* amorphous InGaZnO4 of low density (4.75 g/cm³), Zn atom (neighbours O at 1.86, 1.87 and 1.94 Å; nearest metal Zn at 3.07 Å; 2.03 Å from the defect) at an O vacancy (charge +2; the missing O was bonded to 1 In and 3 Zn; nearest metals In at 2.0 Å, Zn at 2.0 Å, Zn at 2.3 Å, Zn at 3.1 Å and Zn at 3.2 Å): HSE06 ΔSCF on r2SCAN geometries (remark: not checked against measurements; a learned potential made the glass; without the cell's charged background, about 0.2 eV higher per unit of positive charge) XPS chemical shift ΔE$_{b}$ of the Zn 2p level relative to its mean in the defect-free film 0.72 eV